Computed values

Compound; Case; Method; Remark; d_min(N–Al) [angstrom]; Longest N–Al bond length [angstrom]; d(N–Cl_ads) [angstrom]
clean AlN(101̄0) surface; "surface N atom (bonded to 3 Al, and to Cl of the adsorbate; level with the adsorbate-free surface's top heavy atom) beside reacted Cl2 (split into Cl (on Al) and Cl (on N)), 1.08 nm⁻² coverage"; r2SCAN+rVV10; other products may be lower; 1.92; 1.97; 1.78